compound	case	functional	remark	number of adsorbate–surface bonds averaged over the molecules [per molecule]	adsorbate–surface S–W bond length [Å]
bare m-WO₃(001) surface	ordered monolayer of the thiol C12H10S (R-SH → RS* + H*, R = biphenyl-4-yl, H* on a surface anion), Γ = 1.84 molecules nm⁻², 1/cell	rev-vdW-DF2	protons moved, so the layer isn't quite the equation's product	1	2.92